Hf3TiC4 (space group C2/m), Zr substituting for Ti, 1 in 6 / DFT (r2SCAN) / energy of substitution -0.10 eV
Al1 Ge1 Te3 (space group Cmc2₁), nanosheet, 2-layer / rev-vdW-DF2 / cleavage energy 0.30 J m-2
Ag1 Ga1 Mg1 Pt1 (space group F4̄3m), Li_{Mg} defect, substituted fraction x = 1/8 / DFT (r2SCAN) / cell parameter a 6.305 Å / mean distance between the dopant and its 8 nearest neighbours 2.684 Å / ΔV_atom/V_atom -0.997 %
C2 Y3(112̄0) surface (space group R3̄m), film thickness 9.0 Å / DFT-PBEsol / WF 2.70 eV
TaTi2O6 (space group P-31m) / SevenNet-0 (machine-learned potential) / Hill shear modulus 86.66 GPa / VRH-averaged elastic modulus E 230.4 GPa / elastic stiffness constant C11 344.8 GPa / elastic stiffness constant C12 168.9 GPa / elastic stiffness constant C13 176.4 GPa / elastic stiffness constant C33 294.4 GPa
Fe1 Ge1 O1 Se1 (space group Pca2₁), nanosheet, 2-layer / PBEsol+DMFT (remark: not the ground state; doubtful: the cells may differ in a second way, such as a distortion that only some of them made, so their differences needn't come from the stated change) / computed energy band gap 1.25 eV
La14YAl (space group P4/mmm), neutral La vacancy (site 2 of 5), 32-atom cell / HSE12s / density of states within about 0.4 eV of the Fermi energy 1.280 states/eV per atom
Br6 Cs1 Mn2 Rb1 (space group P6̄m2) / r²SCAN+rVV10 (remark: not the ground state) / atomic volume 31.2 Å^3/atom
Mg7 Sb1 (space group P6̄m2), neutral Mg_{Sb} defect, periodic cell with 48 atoms / DFT (LDA) (remark: doubtful) / density of states within about 0.4 eV of the Fermi energy 0.394 states/eV per atom
Ag1 B1 C4 N4 (space group P4̄3m), Al_{C} defect, substituted fraction x = 1/16 / DD-RSH-CAM (remark: doubtful) / computed largest spacing between adjacent energy levels near the Fermi level 4.986 eV
Ca1 In4 Rh1 (space group Pmma), Pb_{In} defect (next to 2 Ca, 8 In and 2 Rh), substituted fraction x = 1/16 / hybrid DFT (HSE06) / density of states within about 0.4 eV of the Fermi energy 0.202 states/eV per atom
Mg1 Ni2 Zr1, (110) thin film, ~9 Å thick, outermost Mg replaced by In / DFT-PBEsol / density of states within about 0.2 eV of the Fermi energy 0.689 states/eV per atom
WIr2Al (space group P4/mmm), (110) surface, 8.0 Å film / SCAN+rVV10 / WF 5.08 eV
Pd3 S4 Y1 (space group Pm3̄n), P_{S} defect, substituted fraction x = 1/16 / MS0 (remark: doubtful: it includes the strain energy of another functional's geometry) / energy of substitution 0.64 eV
Al1 Ga1 In2 Sc8 (space group Imm2) / SG4 / density of states within about 0.4 eV of the Fermi energy 1.153 states/eV per atom
Ag1 Au1 Ba1 Ge2(100) surface (space group I4̄m2), film thickness 6.9 Å / r²SCAN+SOC / γ_surf 0.81 J m-2
In2 Sb1 Se1 (space group P4/mmm), Bi_{In} defect (next to 2 Sb and 4 Se), substituted fraction x = 1/16 / hybrid DFT (HSE06) / density of states within about 0.4 eV of the Fermi energy 0.270 states/eV per atom
As2 Be2 Ge2 P1 Sb1 (space group C2) / hybrid DFT (HSE06) / E_f -0.20 eV per atom
Cd2 Hg1 S1 Te2 (space group I4̄m2) / DFT (r2SCAN) / elastic stiffness constant C44 20.40 GPa / isotropic Poisson ratio (VRH) 0.356 / vL (polycrystal) 3.252 km s⁻¹ / polycrystalline shear wave velocity 1.536 km s⁻¹ / Debye characteristic temperature from elastic data 162.4 K
Cd4 S5 Se1 Zn2 (space group P1) / DFT-PBEsol / electron effective mass 0.12 m_e
Ga1 O4 V1 (space group Cmcm), Ti_{V} defect, substituted fraction x = 1/6 / DFT (r2SCAN) / total magnetic moment per cell 1 Bohr magnetons / largest on-site spin moment 0.280 Bohr magnetons
Ni5 Sb2 (space group P1̄), Sn_{Sb} defect (10-fold site), substituted fraction x = 1/8 / rev-vdW-DF2 / density of states within about 0.4 eV of the Fermi energy 0.759 states/eV per atom
Bi2 O6 Ru1 (space group C2/m), Ge_{Bi} defect (8-fold site), substituted fraction x = 1/8 / PET-OMat-S (machine-learned potential) / energy of substitution -0.40 eV
H1 I1 Sr1, S_{I} defect in a sheet, substituted fraction x = 1/8 / DFT (LDA) / ionization potential (IP) 6.32 eV
Co3 V1 Zr2(101̄0) surface (space group P6₃/mmc), film thickness 8.7 Å / DFT (r2SCAN) / computed energy band gap 0.00 eV
Au1 Pd5(100) surface (space group C2/m), film thickness 11.3 Å / r²SCAN+SOC / γ_surf 1.45 J m-2
Ag1 Cl6 Cs2 Pb1 (space group Fm3̄m) / DFT (LDA) / atomic volume 28.3 Å^3/atom
Ga1 Mg1 Pd2 (space group P4/mmm), neutral Hᵢ defect, 32-atom cell, μi = μi(pure element) / optB86b-vdW (remark: doubtful: it includes the strain energy of another functional's geometry) / formation enthalpy 0.69 eV
O3 Sr2 Zn1 (space group C2/c) / BEEF-vdW (remark: doubtful: it includes the strain energy of another functional's geometry) / E_f -2.38 eV per atom
Br2 I1 Sc1 (space group C2/m), Zr_{Sc} defect, substituted fraction x = 1/8 / vdW-DF-C09 (remark: doubtful: it includes the strain energy of another functional's geometry) / energy of substitution 1.86 eV
Fe4 Mn1 Ni1(010) surface (space group Amm2), film thickness 4.2 Å / hybrid DFT (HSE06) / density of states within about 0.2 eV of the Fermi energy 0.215 states/eV per atom / spin polarization near the Fermi level 35.51 % / largest on-site spin moment 4.149 Bohr magnetons
Cu1 La1 Ni1 Si2(100) surface (space group I4̄m2), film thickness 6.1 Å / r²SCAN+SOC / WF 3.85 eV